Calculated properties

r²SCAN predicts that the (101) surface plane of tetragonal Mn$_3$Co$_4$Si [I4/mmm, tetragonal] (terminated by a half-occupied layer of Mn over Co, Mn, Co and Si) has a γ$_{surf}$ of 2.60 J/m2.
r²SCAN predicts that the (10$\bar{1}$0) surface plane of hexagonal Hf$_2$S [P6$_3$/mmc, hexagonal] (terminated by a half-occupied layer of S over Hf) has a γ$_{surf}$ of 1.84 J/m2.
r²SCAN gives the (110) surface plane of tetragonal ordered Ag$_2$Te$_{0.5}$Se$_{2.5}$ [I4/m, tetragonal] (terminated by AgSe over Se) a γ$_{surf}$ of 0.41 J/m2.
r²SCAN predicts that the (010) surface plane of double perovskite Sr$_2$CaMoO$_6$ (terminated by O over O and Sr) has a γ$_{surf}$ of 1.07 J/m2.
r²SCAN predicts that the (010) surface plane of orthorhombic Sr$_2$ZnHfS$_5$ [Cmc2$_1$, orthorhombic] (terminated by a half-occupied layer of S over Zn, S, Sr, Sr, S, S and Hf) has a γ$_{surf}$ of 0.64 J/m2.
r2SCAN+rVV10 gives the (100) surface of Ba6Te2Se3S [C2/m] (ending in Ba2TeSe over Ba2SeS) a γ$_{surf}$ of 0.38 J/m2.
r²SCAN gives the (001) surface plane of monoclinic Zr$_8$ON$_2$ [C2/m, monoclinic] (terminated by a half-occupied layer of O over Zr$_4$N) a γ$_{surf}$ of 1.73 J/m2.
r²SCAN predicts that the (001) surface plane of tetragonal HfRh$_4$Zn$_2$Ga [P4/mmm, tetragonal] (terminated by a half-occupied layer of ZnGa over 2 Rh) has a γ$_{surf}$ of 2.24 J/m2.